r2SCAN on HSE06 geometries run on wurtzite gallium nitride (#186), Mg_{Ga}-Zn_{Ga} complex, charge 0, spin 1, about Cs symmetry, nucleus: Ga with 4 N at 1.92 to 1.95 Å, 1.92 Å from the atom with the most spin, mean of 2 alike (remark: probably depends on the cell's size) finished: ⁶⁹Ga nuclear quadrupole coupling eQV_zz/h = 5.08 MHz, Voronoi atomic spin population ρ = -0.005 electrons
r2SCAN on HSE06 geometries run on β-gallium(III) oxide (#12), Ca_{Ga}-Cl_{O} complex, charge +2, spin 1, on the Ga site with 4 O at a mean 1.84 Å and the O site with 3 Ga at a mean 1.91 Å, about C1 symmetry, nucleus: Ga with 6 O at 1.88 to 2.07 Å, 3.89 Å from the atom with the most spin finished: ⁶⁹Ga nuclear quadrupole coupling eQV_zz/h = -27.0 MHz, Voronoi atomic spin population ρ = -0.010 electrons